DFT results

- Ti (titanium) (space group P6₃/mmc), Ca substituting for Ti at the unstable stacking fault for 1/3[-12-10] slip on (10-10): r2SCAN meta-GGA (remark: this method probably overstates the magnetism) μ(Ca) at the nearest site to the fault plane 0.05 μB, μ(Ca) far from the fault 0.00 μB